Relaxed structures from a DFT study of SiHI2 adsorbed on Ni-terminated δ-Ni2Si(100) (axes b < a < c) precovered with 2.9 CH2CHCH2 per nm²

They can include metastable forms and reference structures, such as a clean host or a free molecule. Learned potentials proposed many of the starting structures, and made any amorphous part.

A slab (C9H16I2Ni48Si25), relaxed in rev-vdW-DF2 with the first 32 atoms held:
100
Lattice="10.2355 0 0 -0.551 10.2207 0 0 0 25" pbc="T T F"
Ni 0.311 1.679 6
Ni 7.85 4.234 6
Ni 5.154 6.789 6
Ni 2.457 9.344 6
Ni 4.737 0.949 6.646
Ni 2.041 3.504 6.646
Ni 9.58 6.059 6.646
Ni 6.883 8.614 6.646
Si 9.008 0.055 6.872
Si 6.311 2.61 6.872
Si 3.615 5.165 6.872
Si 0.918 7.72 6.872
Si 2.542 1.332 7.232
Si -0.155 3.887 7.232
Si 7.384 6.443 7.232
Si 4.687 8.998 7.232
Ni 8.507 2.226 7.459
Ni 5.81 4.782 7.459
Ni 3.114 7.337 7.459
Ni 0.417 9.892 7.459
Ni 6.777 0.401 8.104
Ni 4.081 2.956 8.104
Ni 1.384 5.511 8.104
Ni 8.923 8.067 8.104
Ni 0.762 2.154 8.508
Ni 8.3 4.709 8.508
Ni 5.604 7.264 8.508
Ni 2.907 9.819 8.508
Ni 9.268 0.329 9.154
Ni 6.571 2.884 9.154
Ni 3.874 5.439 9.154
Ni 1.178 7.994 9.154
Si 4.999 1.221 9.298
Si 2.294 3.77 9.276
Si 9.841 6.332 9.329
Si 7.145 8.894 9.324
Si 8.761 2.489 9.729
Si 3.368 7.615 9.711
Si 6.067 5.028 9.763
Si 0.642 10.146 9.767
Ni 2.771 1.563 9.902
Ni 0.106 4.156 9.93
Ni 7.635 6.708 9.911
Ni 4.938 9.276 9.911
Ni 4.491 3.36 10.536
Ni 1.865 6.028 10.605
Ni 9.358 8.552 10.627
Ni 7.249 0.914 10.658
Ni 7.947 4.229 11.05
Ni 5.136 6.834 11.02
Ni 0.222 1.659 11.139
Ni 2.394 9.238 11.109
Ni 4.653 0.886 11.538
Ni 2.015 3.49 11.5
Ni 9.583 6.031 11.562
Ni 6.855 8.606 11.556
Si 3.585 5.089 11.931
Si 6.259 2.577 11.999
Si 8.91 0.022 12.126
Ni 5.8 4.772 12.143
Si 0.878 7.656 12.068
Si 2.419 1.315 12.175
Si 7.376 6.444 12.231
Si 4.632 8.898 12.172
Si -0.136 3.837 12.274
Ni 8.408 2.227 12.591
Ni 3.146 7.256 12.63
Ni 0.361 9.832 12.562
Ni 4.057 2.893 12.947
Ni 1.412 5.531 13.016
Ni 8.885 8.014 13.006
Ni 6.561 0.314 13.055
Si 4.569 0.924 13.921
C 0.089 3.766 14.3
H 7.662 4.23 14.253
C 7.891 3.174 14.42
C 9.221 2.77 14.46
H 4.151 5.577 14.501
C 3.991 7.707 14.458
H 5.079 7.783 14.507
H 1.063 3.349 14.584
C 3.447 6.412 14.551
C 0.384 9.521 14.579
H 3.578 0.101 14.653
C 2.081 6.087 14.832
H 1.249 8.89 14.805
C 9.312 8.963 14.841
H 1.07 0.332 14.93
H 9.479 1.785 14.861
H 7.117 2.594 14.916
H -0.136 4.681 14.861
H 3.449 8.538 14.913
C 8.934 7.614 14.994
H 8.521 9.7 15.006
H 9.677 6.832 15.158
H 1.468 6.896 15.243
H 1.941 5.125 15.34
H 7.939 7.412 15.399
I 4.052 3.05 15.524
I 6.615 0.06 15.641

A slab (C9H16I2Ni48Si25), relaxed in rev-vdW-DF2 with the first 32 atoms held:
100
Lattice="10.2355 0 0 -0.551 10.2207 0 0 0 25" pbc="T T F"
Ni 0.311 1.679 6
Ni 7.85 4.234 6
Ni 5.154 6.789 6
Ni 2.457 9.344 6
Ni 4.737 0.949 6.646
Ni 2.041 3.504 6.646
Ni 9.58 6.059 6.646
Ni 6.883 8.614 6.646
Si 9.008 0.055 6.872
Si 6.311 2.61 6.872
Si 3.615 5.165 6.872
Si 0.918 7.72 6.872
Si 2.542 1.332 7.232
Si -0.155 3.887 7.232
Si 7.384 6.443 7.232
Si 4.687 8.998 7.232
Ni 8.507 2.226 7.459
Ni 5.81 4.782 7.459
Ni 3.114 7.337 7.459
Ni 0.417 9.892 7.459
Ni 6.777 0.401 8.104
Ni 4.081 2.956 8.104
Ni 1.384 5.511 8.104
Ni 8.923 8.067 8.104
Ni 0.762 2.154 8.508
Ni 8.3 4.709 8.508
Ni 5.604 7.264 8.508
Ni 2.907 9.819 8.508
Ni 9.268 0.329 9.154
Ni 6.571 2.884 9.154
Ni 3.874 5.439 9.154
Ni 1.178 7.994 9.154
Si 5.003 1.213 9.328
Si 2.304 3.759 9.296
Si 9.823 6.324 9.272
Si 7.128 8.896 9.33
Si 8.748 2.486 9.746
Si 6.054 5.044 9.754
Si 3.366 7.589 9.778
Si 0.662 10.163 9.757
Ni 2.799 1.588 9.927
Ni 0.083 4.126 9.881
Ni 7.615 6.708 9.902
Ni 4.942 9.264 9.975
Ni 1.792 5.903 10.512
Ni 7.275 0.912 10.649
Ni 4.567 3.412 10.606
Ni 9.312 8.57 10.558
Ni 2.504 9.388 11.031
Ni 0.284 1.676 11.079
Ni 7.81 4.223 11.076
Ni 5.18 6.797 11.088
Ni 2.047 3.455 11.527
Ni 9.524 6.009 11.486
Ni 4.772 0.936 11.567
Ni 6.849 8.609 11.574
Si 0.847 7.668 11.785
Si 3.569 5.094 11.964
Si 8.983 0.028 12.117
Si 6.299 2.559 12.106
Si -0.129 3.876 12.179
Si 7.345 6.425 12.215
Ni 3.017 7.258 12.213
Si 2.567 1.301 12.264
Si 4.604 8.968 12.357
Ni 0.44 9.853 12.392
Ni 5.759 4.766 12.536
Ni 8.532 2.276 12.579
Ni 1.32 5.464 12.945
Ni 8.924 8 12.921
Ni 6.853 0.382 13.006
Ni 4.061 2.929 13.001
C 9.661 2.895 14.282
C 0.081 4.245 14.262
Si 0.201 8.869 14.35
C 4.394 9.161 14.32
H 0.097 2.044 14.425
C 5.383 4.865 14.537
H 9.136 7.798 14.509
H 3.362 9.508 14.474
C 8.294 2.75 14.562
H 9.639 5.025 14.633
H 7.712 3.665 14.684
H 4.631 5.648 14.693
C 4.957 3.512 14.838
H 4.532 8.174 14.784
H 6.99 8.7 14.756
C 5.408 10.139 14.794
H 0.993 4.189 14.865
C 6.731 9.75 14.907
C 3.636 3.048 14.983
H 6.36 5.149 14.951
I 1.947 6.956 15.008
H 7.943 1.886 15.117
H 5.761 2.804 15.051
H 2.829 3.771 15.113
H 5.613 0.866 15.216
H 3.462 2.066 15.432
H 8.023 0.108 15.457
I 0.074 10.045 16.587

A slab (C9H16I2Ni48Si25), relaxed in rev-vdW-DF2 with the first 32 atoms held:
100
Lattice="10.2355 0 0 -0.551 10.2207 0 0 0 25" pbc="T T F"
Ni 0.311 1.679 6
Ni 7.85 4.234 6
Ni 5.154 6.789 6
Ni 2.457 9.344 6
Ni 4.737 0.949 6.646
Ni 2.041 3.504 6.646
Ni 9.58 6.059 6.646
Ni 6.883 8.614 6.646
Si 9.008 0.055 6.872
Si 6.311 2.61 6.872
Si 3.615 5.165 6.872
Si 0.918 7.72 6.872
Si 2.542 1.332 7.232
Si -0.155 3.887 7.232
Si 7.384 6.443 7.232
Si 4.687 8.998 7.232
Ni 8.507 2.226 7.459
Ni 5.81 4.782 7.459
Ni 3.114 7.337 7.459
Ni 0.417 9.892 7.459
Ni 6.777 0.401 8.104
Ni 4.081 2.956 8.104
Ni 1.384 5.511 8.104
Ni 8.923 8.067 8.104
Ni 0.762 2.154 8.508
Ni 8.3 4.709 8.508
Ni 5.604 7.264 8.508
Ni 2.907 9.819 8.508
Ni 9.268 0.329 9.154
Ni 6.571 2.884 9.154
Ni 3.874 5.439 9.154
Ni 1.178 7.994 9.154
Si 4.979 1.212 9.287
Si 2.291 3.764 9.302
Si 9.839 6.326 9.316
Si 7.132 8.886 9.295
Si 3.356 7.605 9.748
Si 8.778 2.491 9.753
Si 6.047 5.05 9.759
Si 0.656 10.131 9.78
Ni 2.777 1.578 9.945
Ni 0.101 4.152 9.934
Ni 7.622 6.703 9.884
Ni 4.921 9.253 9.92
Ni 7.227 0.858 10.537
Ni 4.508 3.437 10.545
Ni 1.851 5.987 10.602
Ni 9.33 8.498 10.572
Ni 7.865 4.281 11.014
Ni 0.366 1.673 11.089
Ni 5.134 6.794 11.08
Ni 2.454 9.332 11.125
Ni 4.703 0.935 11.52
Ni 2.058 3.479 11.533
Ni 6.833 8.617 11.528
Ni 9.572 6.045 11.553
Si 6.289 2.588 11.817
Si 8.944 0.023 11.967
Si 3.589 5.125 11.988
Si 0.891 7.654 12.004
Si 7.364 6.445 12.173
Si 4.657 9.004 12.249
Si 2.511 1.274 12.322
Ni 8.519 2.246 12.329
Si -0.129 3.886 12.27
Ni 5.81 4.773 12.421
Ni 0.336 9.805 12.389
Ni 3.102 7.298 12.553
Ni 6.736 0.447 12.935
Ni 4.123 2.941 12.932
Ni 1.379 5.48 13.001
Ni 8.834 8.05 13.004
C 2.759 1.749 14.255
Si 7.659 2.014 14.317
H 6.608 0.71 14.536
H 3.317 2.726 14.486
H 1.734 2.028 14.56
C 3.051 7.055 14.572
C -0.276 9 14.587
H -0.007 10.053 14.727
H 4.312 0.28 14.786
C 2.467 5.746 14.799
H 4.116 7.122 14.832
C 8.126 7.318 14.816
H 0.523 8.301 14.834
I 5.949 3.999 14.927
H 3.179 4.919 14.882
H 2.48 7.92 14.928
C 8.61 8.643 14.889
C 1.112 5.437 15.018
H 8.765 6.453 15.001
H 7.063 7.153 15.004
H 7.88 9.443 15.028
C 3.352 0.689 15.121
H 0.412 6.234 15.275
H 0.85 4.447 15.399
C 2.807 0.244 16.259
I 8.915 1.906 16.51
H 1.86 0.636 16.638
H 2.749 9.695 16.856

A slab (C9H16I2Ni48Si25), relaxed in rev-vdW-DF2 with the first 32 atoms held:
100
Lattice="10.2355 0 0 -0.551 10.2207 0 0 0 25" pbc="T T F"
Ni 0.311 1.679 6
Ni 7.85 4.234 6
Ni 5.154 6.789 6
Ni 2.457 9.344 6
Ni 4.737 0.949 6.646
Ni 2.041 3.504 6.646
Ni 9.58 6.059 6.646
Ni 6.883 8.614 6.646
Si 9.008 0.055 6.872
Si 6.311 2.61 6.872
Si 3.615 5.165 6.872
Si 0.918 7.72 6.872
Si 2.542 1.332 7.232
Si -0.155 3.887 7.232
Si 7.384 6.443 7.232
Si 4.687 8.998 7.232
Ni 8.507 2.226 7.459
Ni 5.81 4.782 7.459
Ni 3.114 7.337 7.459
Ni 0.417 9.892 7.459
Ni 6.777 0.401 8.104
Ni 4.081 2.956 8.104
Ni 1.384 5.511 8.104
Ni 8.923 8.067 8.104
Ni 0.762 2.154 8.508
Ni 8.3 4.709 8.508
Ni 5.604 7.264 8.508
Ni 2.907 9.819 8.508
Ni 9.268 0.329 9.154
Ni 6.571 2.884 9.154
Ni 3.874 5.439 9.154
Ni 1.178 7.994 9.154
Si 9.83 6.33 9.245
Si 4.992 1.206 9.334
Si 2.299 3.767 9.33
Si 7.121 8.895 9.339
Si 3.361 7.595 9.732
Si 8.767 2.483 9.752
Si 6.026 5.054 9.783
Si 0.669 10.134 9.769
Ni 0.101 4.16 9.883
Ni 7.6 6.701 9.875
Ni 2.797 1.587 9.951
Ni 4.92 9.248 9.983
Ni 7.239 0.842 10.543
Ni 9.26 8.496 10.548
Ni 4.513 3.444 10.618
Ni 1.867 5.968 10.621
Ni 0.4 1.757 10.997
Ni 7.859 4.268 11.001
Ni 5.085 6.826 11.127
Ni 2.56 9.308 11.098
Ni 9.534 6.044 11.433
Ni 4.714 0.965 11.6
Ni 2.038 3.526 11.577
Ni 6.806 8.628 11.604
Si 6.303 2.605 11.869
Si 0.864 7.693 11.937
Si 3.593 5.132 12.073
Ni 0.361 9.854 12.11
Si 8.393 10.176 12.146
Si -0.168 3.869 12.19
Si 7.337 6.467 12.156
Si 2.522 1.285 12.302
Ni 8.565 2.219 12.274
Si 4.653 9.057 12.438
Ni 5.837 4.77 12.459
Ni 2.983 7.244 12.597
Ni 6.805 0.551 12.929
Ni 4.041 2.994 13.038
Ni 1.064 5.546 13.023
Ni 8.927 7.979 12.96
C 2.21 1.076 14.226
Si 7.838 1.996 14.328
C 4.457 8.748 14.403
H 1.209 1.45 14.481
C 3.218 7.962 14.531
H 2.309 0.041 14.569
H 6.691 0.841 14.566
H 9.195 5.168 14.607
C -0.132 5.781 14.623
C 3.2 6.569 14.577
C 3.292 1.973 14.729
H 2.049 3.71 14.724
H 4.145 6.028 14.665
H 5.359 8.194 14.704
C 9.795 7.213 14.797
H 2.298 8.502 14.761
C 3.065 3.334 14.873
C 8.511 7.758 14.943
H 4.418 9.712 14.923
I 6.476 4.19 14.979
H 2.329 6.057 14.983
H 0.402 7.873 15.028
H 4.203 1.522 15.136
H 7.655 7.094 15.089
H 8.409 8.771 15.34
H 0.54 5.394 15.41
H 3.73 3.949 15.476
I 9.138 1.604 16.44

A slab (C9H15Ni48Si24), relaxed in rev-vdW-DF2 with the first 32 atoms held:
96
Lattice="10.2355 0 0 -0.551 10.2207 0 0 0 25" pbc="T T F"
Ni 0.311 1.679 6
Ni 7.85 4.234 6
Ni 5.154 6.789 6
Ni 2.457 9.344 6
Ni 4.737 0.949 6.646
Ni 2.041 3.504 6.646
Ni 9.58 6.059 6.646
Ni 6.883 8.614 6.646
Si 9.008 0.055 6.872
Si 6.311 2.61 6.872
Si 3.615 5.165 6.872
Si 0.918 7.72 6.872
Si 2.542 1.332 7.232
Si -0.155 3.887 7.232
Si 7.384 6.443 7.232
Si 4.687 8.998 7.232
Ni 8.507 2.226 7.459
Ni 5.81 4.782 7.459
Ni 3.114 7.337 7.459
Ni 0.417 9.892 7.459
Ni 6.777 0.401 8.104
Ni 4.081 2.956 8.104
Ni 1.384 5.511 8.104
Ni 8.923 8.067 8.104
Ni 0.762 2.154 8.508
Ni 8.3 4.709 8.508
Ni 5.604 7.264 8.508
Ni 2.907 9.819 8.508
Ni 9.268 0.329 9.154
Ni 6.571 2.884 9.154
Ni 3.874 5.439 9.154
Ni 1.178 7.994 9.154
Si 4.983 1.222 9.332
Si 9.846 6.32 9.323
Si 7.135 8.889 9.312
Si 2.292 3.774 9.351
Si 3.37 7.615 9.709
Si 8.768 2.491 9.767
Si 6.065 5.042 9.772
Si 0.662 10.144 9.762
Ni 7.639 6.706 9.912
Ni 4.922 9.258 9.916
Ni 2.763 1.576 9.951
Ni 0.102 4.157 9.972
Ni 7.206 0.898 10.519
Ni 4.49 3.403 10.489
Ni 1.904 6.024 10.597
Ni 9.386 8.51 10.605
Ni 5.102 6.83 11.049
Ni 0.303 1.651 11.095
Ni 7.948 4.245 11.069
Ni 2.423 9.254 11.1
Ni 6.84 8.568 11.54
Ni 4.655 0.888 11.566
Ni 1.954 3.498 11.607
Ni 9.616 6.067 11.572
Si 8.396 10.2 11.946
Si 6.211 2.545 12.013
Si 3.59 5.092 12.034
Si 0.926 7.674 12.066
Ni 5.812 4.759 12.176
Si 7.391 6.412 12.227
Si 4.673 9 12.238
Si 2.481 1.313 12.28
Ni 8.443 2.144 12.407
Si -0.192 3.917 12.385
Ni 0.367 9.825 12.549
Ni 3.2 7.343 12.726
Ni 4.043 2.926 12.817
Ni 6.743 0.383 12.884
Ni 1.482 5.59 12.993
Ni 8.852 8.037 12.993
C 9.098 2.352 14.342
C 7.724 2.002 14.368
C 9.615 3.739 14.352
H 9.837 1.567 14.502
H 8.839 4.496 14.537
H 6.991 2.777 14.604
C 3.796 7.947 14.608
C 0.235 9.472 14.573
H 4.23 5.848 14.682
C 3.42 6.587 14.68
H 7.452 0.993 14.75
C 2.08 6.07 14.836
H 4.852 8.185 14.761
H 1.065 8.801 14.808
C 9.15 8.937 14.849
H 3.103 8.738 14.91
H 0.967 0.264 14.956
H 0.242 3.884 15.015
C 8.803 7.577 14.972
H 8.355 9.667 15.027
H 9.569 6.814 15.128
H 2.033 5.059 15.269
H 1.349 6.763 15.269
H 7.808 7.325 15.345
